Task: estimate the SOGGA result for FeCo4Ni3B4 (Amm2) (remark: doubtful).
Answer: density of states within about 0.4 eV of the Fermi level 0.890 states/eV per atom, spin polarisation near the Fermi level -18.99 % and largest spin moment on one atom 1.988 μB

Q: What does mBEEF give for the (112̄0) facet of ScPbIO₆ (P312, No. 149) (10.7-Å-thick slab) (remark: doubtful: it includes the strain energy of another functional's geometry)?
A: The surface energy is 1.0 J/m2.

Q: What does HISS give for Ru₂CoAl₂ (I4/mmm, No. 139)?
A: The magnetic moment is 0.5 μB/atom.

Task: estimate the r2SCAN result for ordered Ba₀.₅Ca₀.₅Te₂ (P4/nbm, No. 125).
Answer: electron effective mass 0.43 m_e

Q: What does HSE06 give for a Zn_Al center (site 2 of 5) in La₂AgAl₇ (P4̄m2, No. 115) (1/28 substitution)?
A: The substitution energy is -0.3 eV.

Q: What does r2SCAN give for a neutral Bi_Ga center in Nb₂Co₂GaBi (I4̄2d, No. 122) (simulation box of 24 atoms)?
A: The mean outward shift of the defect site's first shell of neighbours is 0.090 Å and the largest shift of a host atom is 0.111 Å.

Q: What does r2SCAN give for an Au_Pd center in La₅PdCu₂ (Fmmm, No. 69) (1/4 substitution)?
A: The density of states within about 0.4 eV of the Fermi level is 1.156 states/eV per atom.

Q: What does BLYP give for a Zn_Pt center in L1₂-ordered Pt₃Ag (1/24 substitution) (remark: doubtful: it includes the strain energy of another functional's geometry)?
A: The substitution energy is -1.0 eV.